First-principles data

- reaction Ru(Me-amd)(CO)* → Ru(CO)* + Me-amd* on Ru(10-15), Me-amd: N,N'-dimethylacetamidinate: optB88-vdW//rev-vdW-DF2 (remark: this method puts whole depositions too far uphill) reaction energy at infinite separation of the adsorbed species -0.25 eV